Calculated properties

Zr2TaRu6Al3 [Cmmm, orthorhombic], on the lattice of Zr2TaRu6In3 by r²SCAN (remark: without LO-TO splitting) => highest-frequency Γ mode without LO–TO splitting 298 1/cm
Lu3Si2N3O4 [I-4m2, tetragonal] by MACE-MPA-0 (machine-learned potential) => lowest optical phonon frequency at Γ (imaginary shown as negative) 40.74 1/cm
CoPb2 [I4/mcm], on the lattice of CoSn2 by HSE (remark: without LO-TO splitting) => highest-frequency Γ mode without LO–TO splitting 231 1/cm
1T-niobium ditelluride, at 2 GPa by BEEF-vdW => density of states within about 0.2 eV of the Fermi energy 0.693 states/eV per atom, average Fermi velocity 4.276 10⁵ m/s